First-principles data

Q: What does r²SCAN give for a dilute Au dopant in Zr5Si4 (space group P41212)?
A: The heat of solution of Au is 0.19 eV, the heat of solution of Au at saturation is 0.80 eV and the change of volume by one atom of Au is 6.6 Å³.